{"compound": "second intermediate minimum on the reaction profile for Si–N scission by H2F3⁻ in the water-solvated silicon nitride model cluster Si(NH2)(OH)2-NHSiH3", "system": "3 further explicit waters, etchant at 1 mol/L, associative path; at this point: adduct", "method": "ωB97M-V/SMD//B3LYP-D4", "Wiberg bond index of the Si–N bond to the leaving group": 0.47, "q_IAO(central Si) [e]": 1.88, "q_IAO(leaving N) [e]": -0.96, "Si-F WBO (newly formed bond)": 0.56}
{"compound": "α-Al2O3", "space_group": "R-3c", "system": "Ga on Al's site next to Ga on Al's site, charge -1, spin 1/2, about C1 symmetry, nucleus: Ga with 6 O at 1.86 to 2.12 Å, part of the defect, 2.85 Å from the atom with the most spin", "method": "PBEsol on HSE06 geometries", "remark": "this charge is never the stable one", "nuclear quadrupole coupling constant (NQCC) of gallium-69 [MHz]": 9.44, "net spin within the atom's Voronoi cell [electrons]": 0.005}
{"compound": "adsorbed rhenium cluster of 4 atoms on clean TiC(100)", "system": "minimum-energy surface-parallel geometry", "method": "r2SCAN+rVV10", "shortest Re-Re distance in the cluster [angstrom]": 2.37, "shortest interatomic distance to C in the surface [angstrom]": 1.94, "overall charge state of the cluster from Bader charge analysis [e]": 0.43, "cluster-projected net spin moment, Hirshfeld scheme [Bohr magnetons]": 2.3, "adhesion energy from a single-point free-cluster reference at the supported geometry (positive if bound) [eV]": 13.02}
{"compound": "the reaction AlH3(N(CH3)3)* → AlH3* + N(CH3)3* on Al/Sc-terminated Al3Sc(111) precovered with 2.5 acac per nm²", "system": "2.03 nm² cell, acac: acetylacetonate", "method": "RPBE//rev-vdW-DF2", "remark": "the barrier may be too high, as the path starts above the reactants' lowest state; the clean surface's cell may differ in width", "ΔEa,app (covered − clean), with gas-phase reference states [eV]": 1.28}
{"compound": "bilayer of ZrSSe (Se-Zr-S from the bottom) on ZrSSe (S-Zr-Se from the bottom) midway between AbC AcB and AbC BaC stacking", "system": "stacking order: bottom → top, anions: uppercase", "method": "rev-vdW-DF2", "remark": "not checked against measurements; sensitive to the choice of valence shells", "relative energy ΔE (reference: AbC AcB stacking) [meV per unit cell]": 14.00, "vertical distance between the nearest atomic planes of adjacent layers [angstrom]": 3.161}
{"compound": "gaseous SiH2(vinyl)", "system": "name: dihydrido(vinyl)silicon", "method": "binary-encounter-Bethe (BEB) theory on G0W0 levels//ωB97X-D3(BJ)", "remark": "not checked against measurements", "Maxwellian electron-impact ionization rate coefficient at Te = 2 eV [m³/s]": 4.6e-16, "Maxwellian electron-impact ionization rate coefficient at Te = 3 eV [m³/s]": 3e-15, "Maxwellian electron-impact ionization rate coefficient at Te = 5 eV [m³/s]": 1.7e-14, "Maxwellian electron-impact ionization rate coefficient at Te = 10 eV [m³/s]": 7.7e-14}
{"compound": "monoclinic zirconium(IV) oxide", "space_group": "No. 14", "system": "(Y_Zr + N_O) complex, charge +1, spin 1/2, on the O site with 3 Zr at a mean 2.09 Å, about C1 symmetry, nucleus: N with 1 O at 1.38 Å, 2 Zr at 2.17 to 2.28 Å and 1 Y at 3.02 Å, part of the defect and with the most spin", "method": "DFT-HSE06", "isotropic hyperfine parameter A_iso of ¹⁴N [MHz]": 32.1, "dipolar hyperfine coupling T of ¹⁴N (A∥ = A_iso + 2T) [MHz]": 39.8, "¹⁴N nuclear quadrupole coupling constant [MHz]": -6.80, "EFG asymmetry parameter η": 0.52, "net spin within the atom's Voronoi cell [electrons]": 0.776, "spin-up minus spin-down s occupation in the atom's PAW sphere [electrons]": 0.021}
{"compound": "bixbyite yttrium sesquioxide", "system": "(Ge_Y + Ca_Y) complex, charge +1, spin 1/2, on the Y site with 6 O at a mean 2.28 Å and the Y site with 6 O at a mean 2.28 Å, about C1 symmetry, nucleus: O with 4 Y at 2.20 to 2.36 Å, 2.75 Å from the atom with the most spin", "method": "r2SCAN on HSE06 geometries", "remark": "in a test radical the isotropic part was over 25% off the all-electron value", "¹⁷O A_iso [MHz]": -17.5, "¹⁷O dipolar hyperfine coupling T (A∥ = a_iso + 2T) [MHz]": -14.3}
{"compound": "gaseous Mo(MeCp)(NO)", "system": "name: (methylcyclopentadienyl)(nitrosyl)molybdenum", "method": "G0W0@ωB97X-D3(BJ)//ωB97X-D3(BJ)", "remark": "not checked against measurements; a ground state's spin is unsure", "electron binding energy of occupied level 7, numbered downward from the highest with degenerate levels taken together [eV]": 9.5, "electron binding energy of occupied level 8, numbered downward from the highest with degenerate levels taken together [eV]": 10.0, "electron binding energy of occupied level 9, numbered downward from the highest with degenerate levels taken together [eV]": 12.8, "electron binding energy of occupied level 10, numbered downward from the highest with degenerate levels taken together [eV]": 13.1, "electron binding energy of occupied level 11, numbered downward from the highest with degenerate levels taken together [eV]": 13.1, "electron binding energy of occupied level 12, numbered downward from the highest with degenerate levels taken together [eV]": 13.9}
{"compound": "reaction Ir(EtCp)(cod)* → Ir(cyclo[C(CHCH3)CHCHCHCH])(cod)* + H* on Ir(211) precovered with 5.5 H per nm²", "system": "1.82 nm² cell, cod: 1,5-cyclooctadiene", "method": "harmonic transition-state theory on r2SCAN+rVV10//rev-vdW-DF2", "remark": "the same calculation in rev-vdW-DF2 missed its lab check on clean surfaces' barriers; any barrier to entering the layer is left out; may be too fast, as any rise to the separated fragments isn't counted", "log10(sr) at 300 °C, with sr the reactive sticking coefficient without blocking by the layer": 0.0}
{"compound": "amorphous In2O3", "system": "O vacancy with one H 3.3 Å away (charge 0; as H on metal; the missing O was bonded to 3 In; the metals nearest to the vacant site are In at 1.6 Å, In at 2.1 Å, In at 2.4 Å, In at 3.1 Å and In at 3.8 Å)", "method": "DFT-HSE06", "remark": "not checked against measurements; a learned potential made the glass", "energy of charge state q minus the mean energy of states q−1 and q+1 (q is never stable when positive) [eV]": 2.58}
{"compound": "interstitial O near the interface of amorphous Al2O3 on amorphous SiO2", "system": "2.7 Å into the amorphous Al2O3 from interface 1, bonded to 1 Al + 1 Si at charge 0, bonded to 3 Al at charge -2, Fermi level at the VBM of amorphous Al2O3, against O2 molecules", "method": "DFT-r2SCAN", "remark": "one site in one model; the defect moves or rebonds away from this site; not checked against measurements", "E_f (q = 0) [eV]": 1.21}
{"compound": "α-cristobalite SiO2(101) with 4.9 Q³ silanols/nm²", "system": "N atom (in C10H26MoN3O; bonded to 2 C and Mo) of the adsorbed product of the step O-Mo(NtBu)2(NMe2)* + H2O → O-Mo(NtBu)(NHtBu)(NMe2)(OH)* (earlier: Mo(NtBu)2(NMe2)2 binds at O-H and loses NMe2 as HNMe2), at a coverage of 0.61/nm²", "method": "PBEsol ΔSCF on r2SCAN+rVV10 geometries", "remark": "its lab check passed, but had no case like this; the product may have lower forms", "N 1s BE (vs. E_vac of the adsorbate-free surface, one-point calibration to experiment) [eV]": 404.35}
{"compound": "bare Rh(111)", "system": "surface Rh atom (bonded to 9 Rh, and to Cl of the adsorbate; level with the adsorbate-free surface's top heavy atom; one of 4 alike) beside the adsorbed product of the step TaCl5 → TaCl4* + Cl*, coverage 1.01 per nm²", "method": "r2SCAN+rVV10", "remark": "the product may have lower forms", "minimum bond distance r_min(Rh–Rh) [angstrom]": 2.61, "longest Rh–Rh bond length [angstrom]": 2.74, "substrate–adsorbate bond distance d(Rh–Cl) [angstrom]": 2.43}
{"compound": "hexagonal tungsten monocarbide (WC)", "space_group": "No. 187", "system": "WC-type, equibiaxial tensile strain in the (0001) plane, relaxed along the plane normal", "method": "DFT-r2SCAN", "lowest Christoffel eigenvalue ρv² over all propagation directions (10% biaxial strain) [GPa]": 133.6, "lowest Christoffel eigenvalue ρv² over all propagation directions (14% biaxial strain) [GPa]": 73.2}
{"compound": "N on Si's site near the interface of nitrided SiO2 on Si(001)", "system": "d_int = 2.6 Å (in Si, from interface #1)", "method": "TASK", "remark": "one site in one model; one charge is only metastable; includes a wider rearrangement of the stack; the same calculation in HSE06 missed its lab check", "trap energy ET − EV for the -1/-2 transition, referenced to the Si valence band [eV]": 1.10}
{"compound": "cubic gallium monoarsenide", "system": "Zr_Ga, neutral charge state with 1 unpaired electron", "method": "r2SCAN + T-matrix and Boltzmann transport", "remark": "this method missed its lab check; leaves out scattering by the defect's spin or reorientation", "threshold defect concentration (10% decrease in lattice thermal conductivity κ_lat, 300 K) [per cm³]": 1.5e+18, "threshold defect concentration (50% decrease in lattice thermal conductivity κ_lat, 300 K) [per cm³]": 4.4e+19}
{"compound": "a-In–Ga–Zn–O with cation ratio In:Ga:Zn = 5:1:3", "system": "O atom (neighbours Ga at 1.80 Å (which has 4 O), In at 2.18 Å (6 O), In at 2.19 Å (6 O)), pristine, quenched model 6", "method": "HSE06 ΔSCF on r2SCAN geometries", "remark": "not checked against measurements; a learned potential made the glass", "EB(O 1s) − ⟨EB(O 1s, defect-free film)⟩ [eV]": 0.26}
{"compound": "rutile SnO2", "space_group": "P42/mnm", "system": "N on O's site next to N on O's site, charge -1, Cs but nearly C2h symmetry", "method": "HSE06 at r2SCAN's lattice", "average distance to 3 neighbouring Sn atoms from the defect N whose closest Sn is nearer [angstrom]": 2.016, "mean bond length d_N–Sn over 3 bonds of the defect N whose shortest bond to Sn is the longer of the two [angstrom]": 2.106}
{"compound": "(0001) surface of β-Si3N4 bearing 6.0 NH2 and 6.0 NH per square nanometer", "system": "band of the antisymmetric Si-N stretch of NH2 bonded to two Si (mixed with the bend of NH bonded to two Si; 2 modes per cell) at the reacting site after the step N-MoF5* + N2H4 → N-MoF4(NHNH2)* + HF (earlier: MoF6 binds at N-H and loses F as HF; one surface proton had also moved), 1.5 nm² per periodic cell", "method": "r2SCAN+rVV10", "remark": "the product may have lower forms", "⟨d⟩ of the stretching bonds [angstrom]": 1.829, "Cartesian force constant of the bonded pair projected onto the bond axis [eV/Å²]": 9.7}
{"compound": "amorphous In-Ga-Zn oxide (In:Ga:Zn = 10:1:1)", "system": "In atom (neighbours O at 2.05, 2.20 and 2.20 Å; nearest metal Zn at 2.90 Å; 2.78 Å from the defect) with the most spin in its sphere at an O vacancy holding one H (charge 0; as H on metal; the missing O was bonded to 3 In and 1 Ga; nearest metals Ga at 1.8 Å, In at 2.3 Å, In at 2.5 Å, In at 2.8 Å and In at 3.5 Å)", "method": "HSE06 on r2SCAN geometries", "remark": "a learned potential made the glass; it may ionize in a larger cell; this form is never the stable one in HSE06", "s-like net spin within the atom's PAW radius [electrons]": 0.242, "p-orbital spin population in the atom's PAW sphere [electrons]": 0.088, "d-projected spin population within the atomic PAW sphere [electrons]": 0.003}
{"compound": "InAlP2 in the P-4m2 structure with 12.5% Zn occupancy of the Al sublattice (1.4×10²¹ cm⁻³)", "system": "long-range-ordered alloy, regularly spaced neutral dopants, constrained to the pristine r2SCAN cell, no SO coupling", "method": "HSE06 on r2SCAN geometries", "remark": "not checked against measurements", "penetration of the Fermi level into the valence band [eV]": 0.271, "depth of the Fermi level below the CBM [eV]": 2.505}
{"compound": "cubic zinc-blende GaN with 4.17% of the cations substituted by Zn and 4.17% by Sn", "system": "unstressed, disorder represented by a single Ga44Zn2Sn2N48 quasirandom cell", "method": "DFT-r2SCAN", "remark": "not checked against measurements", "unit-cell edge length a [angstrom]": 4.522}
{"compound": "hafnium zirconate (HfZrO4)", "space_group": "No. 65", "system": "Rh_Zr", "method": "DD-RSH-CAM", "remark": "less sure for a partly filled d or f shell", "transition level ε(2−/3−) measured from the VBM [eV]": 5.02, "transition level ε(2−/3−) measured down from the CBM [eV]": 1.50}